DFT results

Task: estimate the r²SCAN result for an O atom (neighbours Zn at 2.04 Å (which has 4 O), In at 2.08 Å (4 O), In at 2.29 Å (6 O), In at 2.45 Å (5 O); 2.83 Å from the defect) at an O vacancy holding one H (charge +1; as H on metal; the missing O was bonded to 1 In and 2 Zn; nearest metals Zn at 2.0 Å, In at 2.1 Å, Zn at 2.3 Å, Ga at 2.8 Å and Ga at 3.0 Å) in InGaZnO4 in the amorphous phase (remark: such values missed their lab check; a learned potential made the glass).
Answer: ¹⁷O C_Q 3.15 MHz and electric-field-gradient (EFG) asymmetry η 0.64